formula	symmetry	system	functional	remark	result	measured
zinc-blende cadmium(II) selenide	-	-	r²SCAN	-	polycrystalline shear modulus in the Voigt-Reuss-Hill approximation 15.30 GPa; VRH Young's modulus 41.80 GPa; C11 63.48 GPa; C12 46.49 GPa; C44 22.67 GPa; ν (Hill average) 0.366	CdSe (F-43m): Young's modulus = 53 GPa (film, on GaSb (211)B substrate, nanoindentation); CdSe (P63mc): shear modulus = 15.3 GPa, Poisson's ratio = 0.37
ZrTiS2	Pmmn, #59	2/2 SL	r²SCAN	-	density of electronic states g(E) within roughly 0.4 eV on either side of the Fermi level 0.511 states/eV per atom	-
Zn3Ir3Co2	Pmmn, #59	2/2 SL	HSE06	doubtful: the cell isn't fully relaxed	volume per atom 13.7 Å³/atom	-
Co4ZrTiSi4	P4/mmm, #123	1/1 SL	r²SCAN	-	heat of formation -0.66 eV per atom	-
Fe3Co2Ir2Cu	P4/mmm, #123	2/2 SL	MACE-MPA-0 (machine-learned potential)	-	C44 135.7 GPa; ν (Hill average) 0.383; polycrystalline longitudinal elastic wave velocity vl 4.723 km s⁻¹; vt (polycrystal) 2.060 km s⁻¹; Debye temperature from elastic constants 297.3 K	-
wurtzite gallium(III) arsenide	-	-	GFN1-xTB (tight binding)	-	C44 22.59 GPa; ν (Hill average) 0.274; estimated Vickers hardness (empirical correlation) 4.365 GPa; polycrystalline longitudinal elastic wave velocity vl 4.316 km s⁻¹; vt (polycrystal) 2.408 km s⁻¹; Debye temperature from elastic constants 276.4 K	GaAs (F-43m): Knoop hardness = 750 kgf/mm² (300 K), longitudinal speed of sound = 5.09 km/s (298 K), transverse speed of sound = 3.35 km/s (300 K); GaAs (cubic, F-43m): Debye temperature = 344 K; GaAs (sphalerite, F-43m): Poisson's ratio = 0.29
ZnCoPd6	P-3m1	2 + 2 superlattice	PBEsol	-	mass per unit volume 11.32 g/cm3; mean nearest-neighbour distance 2.678 Å; cell length a 5.415 Å; lattice constant c 8.815 Å; average distance from Zn to its 12 nearest neighbors 2.706 Å; average distance from Co to its 12 nearest neighbors 2.693 Å	-
Sc3CuPt	P2/m, #10	1/1 SL	r²SCAN	-	volume per atom 20.0 Å³/atom	-
ScIr2Ge	I4/mmm, #139	-	PBEsol	-	K0 217 GPa	-
MgHfZrIn	Pmmm, #47	2/2 SL	r²SCAN	-	heat of formation -0.17 eV per atom	-
La2Lu2Si2O	I4/mmm, #139	-	SevenNet-l3i5 (machine-learned potential)	-	volume per atom 23.0 Å³/atom	-
Zn4TeSSe2	I-4	1 + 1 superlattice	GW (G0W0@HSE06)	doubtful: differences from other cells or methods may come from unequal k-meshes, smearings or other settings	computed band gap 2.67 eV	-